First-principles data

[HISS] AlIn4PAs4 (space group Imm2): conduction-band effective mass = 0.08 m0
[DFT (PBEsol)] TiZrMgO5 (space group Cmc2_1) (remark: doubtful): conduction-band effective mass = 2.24 m0
[DFT (r2SCAN)] Zn3STe2 (space group C222): conduction-band effective mass = 0.11 m0
[DFT (PBEsol)] ScBN2 (space group R3m) (remark: doubtful): conduction-band effective mass = 1.48 m0
[DFT (r2SCAN)] LuCsO2 (space group P6_3/mmc): conduction-band effective mass = 0.45 m0
[DFT (r2SCAN)] Zn4SSe2Te (space group R3m): conduction-band effective mass = 0.14 m0
[r2SCAN+D4] AgCuSiSe3 (space group P2_1): conduction-band effective mass = 0.14 m0
[DFT (PBEsol)] AgInAt4 (space group I-4): conduction-band effective mass = 0.16 m0
[mBEEF] NaBi2TaO6 (space group R3): conduction-band effective mass = 1.05 m0
[rVV10] Hf2Se4I3Br (space group P1): conduction-band effective mass = 0.60 m0
[DFT (r2SCAN)] Ge6SiO8 (space group F-43m): conduction-band effective mass = 0.57 m0
[mTASK] SnCeO4 (space group P4/nmm), 2 + 2 superlattice: conduction-band effective mass = 0.44 m0
[TPSS] Zr2S3Se (space group Pm): conduction-band effective mass = 0.58 m0
[vdW-DF2] B1 CsF, +1.5% biaxial strain in the (001) plane: conduction-band effective mass = 0.41 m0
[r2SCAN+D3(BJ)-ATM] Li4OI2 (space group I4/mmm): conduction-band effective mass = 0.63 m0
[r2SCAN+rVV10] AuTlI2Br2 (space group C2/c): conduction-band effective mass = 0.53 m0
[rMS-RPBEl] MnKCsF2Cl4 (space group I-4m2): conduction-band effective mass = 2.14 m0
[r2SCAN+rVV10] Cd7S2Se3Te2 (space group R3m): conduction-band effective mass = 0.09 m0
[hybrid DFT (HSE06)] AlGa2B2N5 (space group R3m): conduction-band effective mass = 0.40 m0
[DFT (LDA)] MgSiO3 (space group C2/m): conduction-band effective mass = 0.43 m0
[LMBJ] ScBa2AsO6 (space group Fm-3m): conduction-band effective mass = 0.56 m0
[hybrid DFT (HSE06)] InFrS2 (space group C2/c) (remark: doubtful: it relaxed to a cell whose proportions differ from the given one's by over 8%): conduction-band effective mass = 0.30 m0
[SG4] Ca2LaNbO6 (space group C2/m): conduction-band effective mass = 0.89 m0
[DFT (r2SCAN)] Y2ZnO4 (space group Fd-3m): conduction-band effective mass = 0.37 m0